Calculated properties

r²SCAN run on zinc oxide (ZnO) (P6_3mc, no. 186), Na substituting for Zn at a c-type threading screw dislocation (TSD), b = [0001], u = [0001], lowest-energy core of those found, linear defect density 1/(10.4 Å) finished: distance from Na to its nearest atom (at the core, charge -1) = 2.37 Å, Löwdin charge of Na (at the core, charge -1) = 0.69 e, distance of its best site from the core's centre (charge -1) = 1.9 Å, excess Voronoi volume of its best site in the clean core (charge -1) = 7.7 %